DFT results

a freestanding (100)-oriented HfO<sub>2</sub> thin film 6 cation layers thick, cut from the ferroelectric orthorhombic Pca2_1 phase (polarization axis c, +3% applied biaxial strain, adsorbate-free) was studied in PBEsol on r2SCAN+rVV10 geometries (remark: not checked against measurements), where its parent-crystal energy at the film's strain, referenced to the bulk monoclinic P21/c phase at zero strain equals 140.1 meV per cation.
Within LDA on r2SCAN+rVV10 geometries, a freestanding (100)-oriented Hf<sub>0.5</sub>Zr<sub>0.5</sub>O<sub>2</sub> thin film 6 cation layers thick, cut from the ferroelectric orthorhombic Pca2_1 phase (polar axis: c, cation order: alternating Hf/Zr planes, biaxial strain: +3%, adsorbates: none) (remark: not checked against measurements) is found to have a parent-crystal energy at the film's strain, referenced to the bulk monoclinic P21/c phase at zero strain of 169.9 meV per cation.
a free-standing (101) film of 8 cation layers cut from polar orthorhombic (Pca21) ZrO2 (polar axis c, at -1.5% biaxial strain, bare, faces named by its polarization as cut) was studied in PBEsol on r2SCAN+rVV10 geometries (remark: not checked against measurements), where its parent-crystal energy at the film's strain, referenced to the bulk monoclinic P21/c phase at zero strain equals 64.1 meV per cation.